DFT results

| Formula | Symmetry | Method | Result |
|---|---|---|---|
| Sr5Sn2Sb | I4/mcm | DFT-r2SCAN | avg. Bader vol. (Sr) 24.1 Å^3; avg. Bader vol. (Sn) 51.5 Å^3; avg. Bader vol. (Sb) 64.1 Å^3 |
| MnRhSbO6 | C2/c | r2SCAN+U | avg. Bader vol. (Mn) 8.4 Å^3; avg. Bader vol. (Rh) 10.7 Å^3; avg. Bader vol. (Sb) 9.0 Å^3; avg. Bader vol. (O) 11.7 Å^3 |